First-principles data

N at the (11-22)[1-100] symmetric tilt grain boundary in hcp Ru, 1.06 solute atoms per nm²
functional: DFT-r2SCAN
remark: this method missed its lab check
E_seg at the most stable site (reference: most stable site in bulk Ru, negative = bound): -0.66 eV